Task: estimate the PBE+U result for orthorhombic KSrVO3 in Cmce.
Answer: largest single-site spin moment (m_max) 1.810 Bohr magnetons